pyrite-type osmium diselenide (001) surface, t<sub>film</sub> = 8.9 Å by GGA-PBEsol → specific surface energy 1.37 J/m²